Simulation summary

Task: estimate the r²SCAN result for Ca$_2$LaTi$_3$N$_6$ in Pmmn.
Answer: volume per atom 13 Å^3/atom

Q: What does HSE06 give for BaGa$_2$Si$_4$ in Fddd?
A: The calculated energy band gap is 0.0 eV.

Task: estimate the HSE06 result for Pb$_2$Bi$_2$O$_7$ in Ima2.
Answer: calculated energy band gap 1.5 eV

Task: estimate the r²SCAN result for TlGe$_2$PTe$_4$ in Cmmm.
Answer: net magnetic moment μ 0.0 μB/atom

Task: estimate the Boltzmann equation in r²SCAN+U result for Ta$_2$V$_4$O$_9$ in P-1 (remark: without scattering by spins).
Answer: ratio of maximum to minimum directional lattice thermal conductivity at 300 K from the Boltzmann transport equation with r2SCAN+U 1.34, lattice thermal conductivity along the least conductive direction at 300 K (BTE, r2SCAN+U) 10.38 W/m·K, Tr(κ$_{ph}$)/3 at 300 K from the phonon Boltzmann equation at the r2SCAN+U level 11.82 W/m·K and r2SCAN+U direction-averaged lattice thermal conductivity κ$_L$ for 50 nm grains at 300 K 5.1 W/m·K

Task: estimate the r²SCAN result for Al32O47 in P2.
Answer: modulus of rigidity 160 GPa and Young's modulus E 396 GPa

Q: What does r²SCAN give for NaAg$_3$NiPdO$_6$ in R3c?
A: The calculated smallest direct band-gap energy E$_g$,dir is 0.88 eV.

Q: What does r²SCAN+rVV10 give for the (010) facet of CsRbCdSnTe$_4$ in Fdd2?
A: The surface energy is 0.2 J/m2.